Calculated properties

magnesium gallium aluminum oxide MgGaAlO4 (Imma), H_i center / DFT-r2SCAN / binding energy Eb of one inserted H atom: -3.01 eV / relaxation volume of one H interstitial: 3.1 Å3 / change in total magnetization of the cell upon insertion of one H atom: 1 μB
InAl4N5 (I-4), interstitial H / DFT-r2SCAN (remark: may include the filling of a band) / binding energy Eb of one inserted H atom: -2.64 eV
zinc-blende GaAs (F-43m), interstitial H / DFT-r2SCAN / binding energy Eb of one inserted H atom: -1.88 eV / relaxation volume of one H interstitial: 16.4 Å3 / change in total magnetization of the cell upon insertion of one H atom: 0.00 μB
ruthenium aluminum silicide Ru2Al2Si (I4mm), H_i center / DFT-r2SCAN / binding energy Eb of one inserted H atom: -1.01 eV / relaxation volume of one H interstitial: 4.7 Å3 / change in total magnetization of the cell upon insertion of one H atom: 1.03 μB
potassium yttrium telluride KYTe2 (R-3m), H_i center / r2SCAN+rVV10 / binding energy Eb of one inserted H atom: -1.66 eV / relaxation volume of one H interstitial: 1.3 Å3 / change in total magnetization of the cell upon insertion of one H atom: 1 μB
Pt3AgSn4 (P63/mmc), interstitial H / DFT-r2SCAN / binding energy Eb of one inserted H atom: -0.85 eV / relaxation volume of one H interstitial: 4.7 Å3 / change in total magnetization of the cell upon insertion of one H atom: 0.00 μB
chromium zirconium nitride Cr4ZrN5 (I4/m), H_i center / DFT-r2SCAN / binding energy Eb of one inserted H atom: -2.27 eV / relaxation volume of one H interstitial: 5.5 Å3 / change in total magnetization of the cell upon insertion of one H atom: 0.26 μB
titanium telluride TiTe4 (P4/mcc), H_i center / DFT-r2SCAN / binding energy Eb of one inserted H atom: -0.78 eV / relaxation volume of one H interstitial: 6.0 Å3 / change in total magnetization of the cell upon insertion of one H atom: 0.00 μB
intermetallic PtGa (P213), H_i center / DFT-r2SCAN / binding energy Eb of one inserted H atom: -1.06 eV / relaxation volume of one H interstitial: 4.3 Å3 / change in total magnetization of the cell upon insertion of one H atom: 0.00 μB
GdMgBO4 (Pnma), interstitial H / DFT-r2SCAN / binding energy Eb of one inserted H atom: -2.83 eV / relaxation volume of one H interstitial: 4.1 Å3 / change in total magnetization of the cell upon insertion of one H atom: 1 μB
TaGeAs (Pnma), H_i center / DFT-r2SCAN / binding energy Eb of one inserted H atom: -1.27 eV / relaxation volume of one H interstitial: 6.1 Å3 / change in total magnetization of the cell upon insertion of one H atom: 0.00 μB
intermetallic LiY6Mg22 (R3m), H_i center / DFT-r2SCAN / binding energy Eb of one inserted H atom: 0.98 eV / relaxation volume of one H interstitial: -0.1 Å3 / change in total magnetization of the cell upon insertion of one H atom: 0.00 μB
YCo4Ga (Cmmm), interstitial H / DFT-r2SCAN / binding energy Eb of one inserted H atom: 0.29 eV / relaxation volume of one H interstitial: 2.7 Å3 / change in total magnetization of the cell upon insertion of one H atom: 0.09 μB / decrease in total magnetic moment on adding one H atom: -0.09 μB
Ta2Co3Rh3 (Im-3m), interstitial H / DFT-r2SCAN / binding energy Eb of one inserted H atom: 0.38 eV / relaxation volume of one H interstitial: 0.5 Å3 / change in total magnetization of the cell upon insertion of one H atom: -1.28 μB / decrease in total magnetic moment on adding one H atom: 1.28 μB
lithium titanium nitride Li8Ti18N27 (P-31m), H_i center / DFT-r2SCAN / binding energy Eb of one inserted H atom: 1.72 eV / relaxation volume of one H interstitial: 0.3 Å3 / change in total magnetization of the cell upon insertion of one H atom: 0.00 μB
calcium gallium silicide CaGa3Si (I4mm), H_i center / DFT-r2SCAN (remark: in a cell of 10 atoms) / binding energy Eb of one inserted H atom: -0.46 eV / relaxation volume of one H interstitial: 13.6 Å3
Sc2MgSb2Te (Immm), interstitial H / DFT-r2SCAN / binding energy Eb of one inserted H atom: -1.05 eV / relaxation volume of one H interstitial: 1.6 Å3 / change in total magnetization of the cell upon insertion of one H atom: 0.00 μB
vanadium aluminum boride VAlB4 (Immm), H_i center / DFT-r2SCAN (remark: in a cell of 24 atoms) / binding energy Eb of one inserted H atom: -1.82 eV / relaxation volume of one H interstitial: 2.4 Å3
intermetallic Ni6IrCu (P4/nmm), H_i center / DFT-r2SCAN / binding energy Eb of one inserted H atom: -0.03 eV / relaxation volume of one H interstitial: 2.0 Å3 / change in total magnetization of the cell upon insertion of one H atom: -0.50 μB / decrease in total magnetic moment on adding one H atom: 0.50 μB
CoRhGa2 (Fm-3m), interstitial H / DFT-r2SCAN / binding energy Eb of one inserted H atom: -1.03 eV / relaxation volume of one H interstitial: 4.8 Å3 / change in total magnetization of the cell upon insertion of one H atom: 0.05 μB
rocksalt erbium monoarsenide, H_i center / DFT-r2SCAN (remark: 4f moments left out) / binding energy Eb of one inserted H atom: -0.97 eV / relaxation volume of one H interstitial: 1.1 Å3 / change in total magnetization of the cell upon insertion of one H atom: 0.00 μB
Sc4SbAs3 (Pm-3m), H_i center / r2SCAN+rVV10 (remark: in a cell of 8 atoms) / binding energy Eb of one inserted H atom: -1.09 eV / relaxation volume of one H interstitial: 2.1 Å3
Co3NiRh4Ga8 (Pm-3m), interstitial H / DFT-r2SCAN / binding energy Eb of one inserted H atom: -0.97 eV / relaxation volume of one H interstitial: 4.5 Å3 / change in total magnetization of the cell upon insertion of one H atom: 0.15 μB
scandium magnesium hafnium arsenide Sc11Mg4Hf5As20 (I4/m), H_i center / DFT-r2SCAN / binding energy Eb of one inserted H atom: -1.07 eV / relaxation volume of one H interstitial: 2.3 Å3 / change in total magnetization of the cell upon insertion of one H atom: 0.00 μB